Within r²SCAN ΔSCF on r²SCAN+rVV10 geometries, a surface Rh atom (bonded to 9 Rh, and to Cl of the adsorbate; level with the adsorbate-free surface's top heavy atom; one of 4 alike) beside intact adsorbed WCl5 on bare Rh(111) (coverage 1.01 per nm²) (remark: its lab check passed, but had no case like this; includes a rearrangement of the slab; may be in another magnetic state; at best metastable, as a reacted form is lower) is found to have a BE(Rh 3d5/2) relative to the Fermi edge with single-line experimental calibration of 306.64 eV, an E_B(Rh 3d5/2) − E_B(substrate Rh 3d5/2) of -0.58 eV, a Rh 3d5/2 core-level shift excluding final-state screening, relative to the same line of the substrate of -0.45 eV and a screening component of the substrate-referenced rhodium 3d5/2 binding-energy shift of -0.13 eV.